Computed values

[r²SCAN+rVV10] tungstenite (WS₂) (P6₃/mmc), B_W defect: Bader charge of the B atom (defect charge 0) = 1.58 e, Bader charge of the B atom (defect charge -2) = 1.59 e